First-principles data

Ga3AlNAs3 (Pm), -0.5% equibiaxial strain in (001) by r²SCAN => lowest optical phonon at the zone centre (negative if imaginary) 56.13 cm⁻¹
Cd5Cu (P4/mmm), lattice parameters set to Au5Cu values by PBEsol => lowest optical phonon at the zone centre (negative if imaginary) 54.46 cm⁻¹
K4Br2IClF4 (Amm2) by SevenNet-l3i5 (machine-learned potential) => lowest optical phonon at the zone centre (negative if imaginary) 36.93 cm⁻¹
ZrWIr6 (P4/mmm) by PBEsol => lowest optical phonon at the zone centre (negative if imaginary) 111.5 cm⁻¹, resistivity from phonons at 300 K (in the basal plane) 9.084 μΩ cm, resistivity from phonons at 300 K (along c) 8.878 μΩ cm, electron-phonon coupling constant λ 0.229, electrons' mean free path at 300 K 16.68 nm
AuIn2 (Fm-3m) by PBEsol => lowest optical phonon at the zone centre (negative if imaginary) 116.4 cm⁻¹
L21 TiCu2Al, [110] axis strained uniaxially by -1.5% by HISS => lowest optical phonon at the zone centre (negative if imaginary) 149.0 cm⁻¹
1T-TiTe2, [1-100] axis strained uniaxially by +0.5% by rVV10 => lowest optical phonon at the zone centre (negative if imaginary) 95.11 cm⁻¹
Mg3Cu2Tl (P4/mmm) by PBEsol => lowest optical phonon at the zone centre (negative if imaginary) 43.13 cm⁻¹
GaSb-I, +1.5% equibiaxial strain in (110) by r²SCAN => lowest optical phonon at the zone centre (negative if imaginary) 213.6 cm⁻¹, mean lattice thermal conductivity at 300 K 33.51 W/(m K), mean lattice thermal conductivity at 300 K with a single isotope of each element 34.32 W/(m K); vs observed: unstrained GaSb (cubic, F-43m): thermal conductivity = 0.35 W/(cm K) (298 K)
InAlBi2 (P-4m2), lattice parameters set to InAlSb2 values by PET-OMAD-S (machine-learned potential) => lowest optical phonon at the zone centre (negative if imaginary) 10.55 cm⁻¹
GeSe2 (Pa-3), lattice parameters set to PbSe2 values by r²SCAN => lowest optical phonon at the zone centre (negative if imaginary) -122.4 cm⁻¹
HfGaAl (Imma) by PBEsol => lowest optical phonon at the zone centre (negative if imaginary) 79.39 cm⁻¹, electron-phonon coupling constant λ 0.138, electrons' mean free path at 300 K 12.84 nm
hexagonal HgO by MACE-MPA-0+D3(BJ) (machine-learned potential) => lowest optical phonon at the zone centre (negative if imaginary) 43.12 cm⁻¹
WGe (P213), [111] axis strained uniaxially by -3% by r²SCAN => lowest optical phonon at the zone centre (negative if imaginary) 82.98 cm⁻¹
CsRbPdH4 (Pmmm) by WC => lowest optical phonon at the zone centre (negative if imaginary) 49.03 cm⁻¹
In4O5Te (C2/m) by PBEsol => lowest optical phonon at the zone centre (negative if imaginary) -83.22 cm⁻¹